| compound | system | functional | remark | shift in adsorption energy vs. the clean surface (positive if weaker) [eV] |
|---|---|---|---|---|
| CH2OH adsorbate on Ru(10-15) precovered with acetylacetonate (acac) at an areal density of 1.8 nm⁻² | 1.69 nm² cell, acac: acetylacetonate | optB88-vdW//rev-vdW-DF2 | the same calculation in rev-vdW-DF2 missed its lab check on clean surfaces; the clean surface's cell may differ in width | -0.25 |
| HCO adsorbate on Mo(321) precovered with acetylacetonate (acac) at an areal density of 1.8 nm⁻² | 1.67 nm² cell, acac: acetylacetonate | optB88-vdW//rev-vdW-DF2 | the same calculation in rev-vdW-DF2 missed its lab check on clean surfaces; the layer has a lower arrangement that the search missed; the clean surface's cell may differ in width | -0.02 |